Computed values

| Compound | Space group | System | Method | Result |
|---|---|---|---|---|
| Hf2Co6B | P4/mmm | neutral B vacancy, simulation box of 36 atoms | DFT-PBEsol | electronic density of states near the Fermi level (within about 0.4 eV) 0.999 states/eV per atom; spin polarisation in the vicinity of the Fermi level -45.59 %; net μ_spin per cell 13.18 μ_B; largest local spin magnetic moment μ_spin 1.055 μ_B |
| HfNi4Al3 | R-3m | - | AM05 | electronic density of states near the Fermi level (within about 0.4 eV) 0.527 states/eV per atom |
| TiHf4NbC6 | P3m1 | neutral Nb on the Ti site, simulation box of 48 atoms | DFT-PBEsol | electronic density of states near the Fermi level (within about 0.4 eV) 0.213 states/eV per atom |
| Mg4LaY | F-43m | - | DFT-HSE06 | electronic density of states near the Fermi level (within about 0.4 eV) 0.803 states/eV per atom |
| A15 Nb3Pt | Pm-3n | Lu at the Pt position, 1 out of 8 | WC | electronic density of states near the Fermi level (within about 0.4 eV) 1.052 states/eV per atom |
| La4As3Se | P2/c | neutral As vacancy (site 1 of 3), simulation box of 32 atoms | DFT-HSE06 | electronic density of states near the Fermi level (within about 0.4 eV) 0.290 states/eV per atom |
| Y2ZrInC | P4/mmm | Zn substituting for In, 1 in 6 | MVS | electronic density of states near the Fermi level (within about 0.4 eV) 0.396 states/eV per atom |
| FeZrF6 | Fm-3m | - | r2SCAN-L | electronic density of states near the Fermi level (within about 0.4 eV) 0.510 states/eV per atom; spin polarisation in the vicinity of the Fermi level -100 %; largest local spin magnetic moment μ_spin 3.706 μ_B |
| CaCoMnGe2 | I-4m2 | - | DFT (LDA) | electronic density of states near the Fermi level (within about 0.4 eV) 0.644 states/eV per atom; spin polarisation in the vicinity of the Fermi level 1.27 %; largest local spin magnetic moment μ_spin 3.173 μ_B |
| Sr2Zn3InAl4 | P-4m2 | - | DFT-PBEsol | electronic density of states near the Fermi level (within about 0.4 eV) 0.323 states/eV per atom |
| Co2WSiGe | Cmcm | - | DFT-r2SCAN | electronic density of states near the Fermi level (within about 0.4 eV) 0.694 states/eV per atom; polycrystalline shear modulus in the Voigt-Reuss-Hill approximation 59.17 GPa; Young's modulus (Voigt–Reuss–Hill average) 163.3 GPa; Co2WSi2–Co2WGe2 mixing energy (I4/mmm endmembers as reference) 8.664 meV per atom; ν_VRH 0.380; longitudinal acoustic velocity (polycrystalline average) 5.391 km s⁻¹ |
| TiVO4 | Pnc2 | neutral O vacancy (next to 1 Ti and 2 V), simulation box of 24 atoms | vdW-DF2 | electronic density of states near the Fermi level (within about 0.4 eV) 0.414 states/eV per atom; spin polarisation in the vicinity of the Fermi level 88.39 %; net μ_spin per cell 6 μ_B; largest local spin magnetic moment μ_spin 1.371 μ_B |